DFT results

- InGa5N6 [R3]: GGA-PBE unit-cell edge length a 5.682 Å, unit cell dimension c 15.99 Å, D<sub>calc</sub> 6.100 g/cm^3, mean nearest-neighbor separation 1.984 Å
- AlGaAsSb [#160], -1% equibiaxial strain in (0001): GGA-PBE strain energy per atom 2.084 meV/atom, mean in-plane stress σ<sub>∥</sub> (positive = tensile) -1.190 GPa
- NiCo<sub>3</sub>Si<sub>8</sub> [#65], +4.5% strain along the [100] axis, no transverse cell relaxation: GGA-PBE DOS within ~0.4 eV of E<sub>F</sub> 0.305 states/eV per atom, strain energy per atom 21.46 meV/atom, uniaxial tensile stress (negative in compression) 11.31 GPa
- Pd2SnGe [Pmn21], -2% uniaxial strain along [100]: TPSS DOS within ~0.2 eV of E<sub>F</sub> 0.249 states/eV per atom